First-principles data

formula	symmetry	case	functional	result
GeSi5N8	Pm	+1% biaxial strain in the (001) plane	DFT-r2SCAN	total energy per atom referenced to zero strain 3.315 meV atom⁻¹; mean biaxial stress (tension positive) 4.816 GPa
SnPb	R3̄m, no. 166	-	DFT-PBE	theoretical density 8.986 g/cc; mean nearest-neighbour (NN) spacing 3.473 Å; unit-cell parameter a 3.473 Å; unit-cell parameter c 17.30 Å; shortest Pb–X distance (X any atom) 3.473 Å